PBEsol gives the Co monomer on Al(111) with a quarter of the first-layer atoms replaced by Mn (remark: the adatom is metastable, as it's lower once it enters or rearranges the surface; the adatom is partly embedded, or the surface buckles under it; functionals disagree on its spin; the added element's arrangement is assumed) a ΔEex (exchange with a surface atom) of -0.370 eV.

r²SCAN+rVV10 gives Ag/Cu(110) (single adatom, 1.5% biaxial compression) a ΔEex (exchange with a surface atom) of 0.233 eV.

r²SCAN+rVV10 gives a single W adatom on Mo(110) with Pd in a quarter of its top layer (remark: the added element's arrangement is assumed) a ΔEex (exchange with a surface atom) of -2.215 eV.

r²SCAN+rVV10 gives a single Co adatom on Ta(110) with Ag in a quarter of its top layer (remark: functionals disagree on its spin; the added element's arrangement is assumed) a ΔEex (exchange with a surface atom) of -1.375 eV.